Computed values

| Compound | Symmetry | Case | measured | Functional | Remark | Result |
|---|---|---|---|---|---|---|
| Nb | - | - | bulk modulus = 170.2 GPa (bcc) | PBE+rVV10L | - | incompressibility 176 GPa |
| wurtzite AlP | P63mc | - | AlP (F-43m): Debye temperature = 687 K (300 K) | DFT (PBE) | - | polycrystalline transverse sound velocity 4.449 km/s; θ$_{D}$ from elastic constants 535.3 K |
| cubic perovskite Cl$_{3}$CsHg | - | - | a = 5.45 Å (E2_1 (perovskite type), listed as cubic, diffraction) | DFT (PBE) | - | density ρ 4.634 g/cm³; mean nearest-neighbour distance 2.925 Å; a-axis lattice constant 5.402 Å; average Hg-site bond length (6 nearest neighbors) 2.701 Å |
| Li$_{2}$MgMnPd$_{4}$ | R$\bar{3}$m, no. 166 | - | - | DFT (PBE) | - | N(E) within ~0.2 eV of E$_{F}$ 0.237 states/eV per atom; electron spin polarization in an energy window around E$_{F}$ -5.21 %; max. atomic spin moment m$_{s}$ 4.036 μ_B |
| HfSe$_{4}$Sn | P2/m, no. 10 | at 4 gigapascals | - | DFT-LDA | - | V/N 22.7 Å³/atom |
| GeLaLiP$_{2}$ | Pmmm, no. 47 | - | - | DFT (PBEsol) | - | density ρ 4.953 g/cm³; mean nearest-neighbour distance 2.600 Å; a-axis lattice constant 3.946 Å; lattice parameter b 4.053 Å; unit-cell parameter c 5.878 Å; average Ge-site bond length (8 nearest neighbors) 2.748 Å |
| O$_{3}$W | P$\bar{4}$2$_{1}$m, no. 113 | - | - | DFT (PBEsol) | without LO-TO splitting | highest optical phonon frequency at Γ 1038 1/cm |
| MoO$_{8}$V$_{3}$ | C2/m, no. 12 | under biaxial strain of -1.5% in the (001) plane | - | DFT (r2SCAN) | - | a-axis lattice constant 9.080 Å; lattice parameter b 5.682 Å; unit-cell parameter c 4.684 Å; density ρ 5.178 g/cm³; mean nearest-neighbour distance 1.930 Å; minimum first-shell coordination distance d$_{min}$ of V 1.925 Å |
| NbMoNi6 | P-6m2 | at 2.5 GPa | - | LAK | - | N(E) within ~0.2 eV of E$_{F}$ 0.625 states/eV per atom |
| CoMnPd$_{3}$Pt$_{3}$ | P$\bar{4}$m2, no. 115 | -1.2% uniaxial deformation along [001] | - | DFT (PBE) | - | total magnetic moment per atom 0.97 μ_B/atom |
| NbSi$_{8}$W$_{3}$ | C2/m, no. 12 | - | - | DFT (PBE) | - | formation energy from the elements -0.33 eV atom⁻¹ |
| trigonal ReSnS2Se2 | P3m1 | -3% (0001) biaxial strain | - | PBE+D3(BJ) | - | N(E) within ~0.4 eV of E$_{F}$ 0.616 states/eV per atom; strain energy per atom 17.60 meV atom⁻¹; average in-plane stress (σ$_{xx}$ + σ$_{yy}$)/2 (tensile > 0) -3.159 GPa |
| AgPt$_{3}$ | Cmmm, no. 65 | -1% uniaxial deformation along [001] | - | DFT (PBEsol) | - | N(E) within ~0.2 eV of E$_{F}$ 0.870 states/eV per atom; strain energy per atom 1.445 meV atom⁻¹; tension-positive uniaxial stress -3.131 GPa |
| S$_{3}$SeSn$_{2}$ | - | two-dimensional (2D) nanosheet | - | rSCAN | doubtful: the cells may differ in a second way, such as a distortion that only some of them made, so their differences needn't come from the stated change | theoretical min. direct gap 1.461 eV |
| Bi4S3Te3 | P2/m | - | - | DFT-LDA | - | V/N 28.8 Å³/atom |
| Fe$_{2}$ReSi$_{7}$ | Cmcm, no. 63 | - | - | DFT (PBE) | - | total magnetic moment per atom 0.00 μ_B/atom |
| Ga2LuAlO6 | R3 | - | - | MACE-MPA-0 (machine-learned potential) | - | V/N 10.4 Å³/atom |
| Ba$_{2}$O$_{6}$TaTi | P4/mmm, no. 123 | - | - | SevenNet-0 (machine-learned potential) | - | formation energy from the elements -3.06 eV atom⁻¹ |
| K$_{8}$O$_{3}$Se | Pm$\bar{3}$m, no. 221 | - | - | DFT (PBE) | - | modulus of rigidity (Hill average) 6.49 GPa; E$_{Hill}$ 17.73 GPa; C$_{11}$ 47.85 GPa; C$_{12}$ 9.22 GPa; C$_{44}$ 2.46 GPa |
| Ge$_{5}$Si$_{4}$Sn | Imm2, no. 44 | under biaxial strain of -2% in the (001) plane | - | DFT (r2SCAN) | - | V/N 22.0 Å³/atom |
| Al$_{2}$LaO$_{6}$Sc | Imm2, no. 44 | +1.5% uniaxial deformation along [001] | - | DFT (r2SCAN) | - | V/N 10.3 Å³/atom |
| MnSe | Fm-3m | - | - | DFT (r2SCAN) | not the ground state | total magnetic moment per atom 2.50 μ_B/atom |
| Hf$_{3}$PtS$_{8}$ | P2/m, no. 10 | - | - | PBE+D3(BJ) | - | lowest ω$_{opt}$(Γ) (< 0 if imaginary) 40.73 1/cm |
| AgBiLaSb | P4/nmm, no. 129 | - | - | DFT (PBE) | - | formation energy from the elements -0.69 eV atom⁻¹ |